r2SCAN run on FeNiPt6 [P4/mmm] finished: ρ_calc = 18.43 g cm⁻³, energy above the convex hull of competing phases = 17 meV atom⁻¹, cohesive energy of the solid = 5.62 eV per atom, density of states at the Fermi level = 0.92 per eV per atom
r2SCAN run on rhombohedral HfZr4N5 [R-3m, No. 166] finished: ρ_calc = 8.50 g cm⁻³, energy above the convex hull of competing phases = 18 meV atom⁻¹, cohesive energy of the solid = 7.25 eV per atom, density of states at the Fermi level = 0.37 per eV per atom
B3LYP run on monoclinic La7Ag8GaO16 [Cm, No. 8] finished: ρ_calc = 5.80 g cm⁻³, energy above the convex hull of competing phases = 65 meV atom⁻¹
r2SCAN run on Tm4Rh7Ge6 [Im-3m] finished: ρ_calc = 10.73 g cm⁻³, energy above the convex hull of competing phases = -69 meV atom⁻¹, density of states at the Fermi level = 0.47 per eV per atom
r2SCAN run on tetragonal Mo2Si [I4/mcm, No. 140] finished: ρ_calc = 8.44 g cm⁻³, energy above the convex hull of competing phases = 60 meV atom⁻¹, cohesive energy of the solid = 5.61 eV per atom, density of states at the Fermi level = 0.73 per eV per atom
r2SCAN run on rhombohedral Ta8Sn [R-3, No. 148] finished: ρ_calc = 15.70 g cm⁻³, energy above the convex hull of competing phases = 64 meV atom⁻¹, cohesive energy of the solid = 7.45 eV per atom, density of states at the Fermi level = 1.24 per eV per atom
r2SCAN run on tetragonal Ti3NbAs2 [I4mm, No. 107] finished: ρ_calc = 6.64 g cm⁻³, energy above the convex hull of competing phases = 41 meV atom⁻¹, cohesive energy of the solid = 5.20 eV per atom, density of states at the Fermi level = 0.57 per eV per atom
r²SCAN+rVV10 run on Sr2Bi2Te5 [P-3m1] finished: ρ_calc = 6.30 g cm⁻³, energy above the convex hull of competing phases = 37 meV atom⁻¹, cohesive energy of the solid = 3.39 eV per atom
r2SCAN run on trigonal Pt2Cu [P-3m1, No. 164] finished: ρ_calc = 17.69 g cm⁻³, energy above the convex hull of competing phases = 33 meV atom⁻¹, cohesive energy of the solid = 5.21 eV per atom, density of states at the Fermi level = 0.98 per eV per atom
r2SCAN run on orthorhombic Sc11Ga20NbO48 [F222, No. 22] finished: ρ_calc = 5.35 g cm⁻³, energy above the convex hull of competing phases = 68 meV atom⁻¹, cohesive energy of the solid = 5.70 eV per atom
r2SCAN run on orthorhombic LaGaTe2 [Pmc21, No. 26] finished: ρ_calc = 6.05 g cm⁻³, energy above the convex hull of competing phases = 57 meV atom⁻¹, cohesive energy of the solid = 4.06 eV per atom, density of states at the Fermi level = 0.08 per eV per atom
r²SCAN+U run on monoclinic Mn6Au(P3O10)(P2O7)2 [P21/m, No. 11] finished: ρ_calc = 4.02 g cm⁻³, energy above the convex hull of competing phases = 45 meV atom⁻¹